Formula & Space group & Case & Functional & Remark & EA [eV] \\
\hline
CdHg2Zn2Te5 & Cm & (010) slab, thickness t = 8.8 Å & PBE & - & 3.40 \\
wolframite-type indium vanadate & - & (010) slab, thickness t = 17.2 Å & PBE & - & 5.19 \\
K2PtC2 & P-3m1 & (11-20) slab, thickness t = 10.4 Å & r²SCAN & - & 1.47 \\
BaAgBi & P63/mmc & (11-20) surface, 9.8 Å film & r²SCAN+D3(BJ) & - & 3.03 \\
tetragonal strontium magnesium tungstate & - & (100) slab, thickness t = 8.2 Å & r²SCAN & - & 3.41 \\
InGaSe2 & P6_3mc & free-standing 2D crystal, layer number N = 1 & optB88-vdW & doubtful & 4.49 \\
GeSSe & P3m1 & sheet, 2 layers & r²SCAN+D3(BJ) & doubtful & 5.52 \\
Sb2Te3 (antimony telluride) & R-3m & free-standing 2D crystal, 3 ML & PBE+D4 & - & 4.32 \\
Bi2OSe2 & - & free-standing 2D crystal & PBE & - & 4.28 \\
rhombohedral antimony & R-3m & (11-20) slab, thickness t = 6.6 Å & PBE & - & 4.39 \\
BiSbTe3 & - & sheet & PBEsol & - & 4.56 \\
CsKS & F-43m & (110) surface, 10.9 Å film & PBEsol & - & 1.39 \\
AlOF (aluminum oxyfluoride) & Pmmn & free-standing 2D crystal, 3 ML & r²SCAN+D4 & - & 1.95 \\
Ga5PAs2Sb2 & R3m & (11-20) surface, 8.2 Å film & LDA & - & 4.09 \\
InAlPSb & P3m1 & (11-20) slab, thickness t = 4.3 Å & PBE & - & 3.73 \\
c-silicon & - & (001) slab, 5.4 Å slab, dangling bonds saturated with H & PBEsol & - & 3.45 \\